Within DFT-r2SCAN, Ga$_6$Ho (space group #125) is found to have a density of 7.42 g cm⁻³.
B$_2$CaO$_6$Zn$_2$ (space group #147) was studied in r²SCAN+rVV10 (remark: elastically unstable), where its density equals 3.72 g cm⁻³.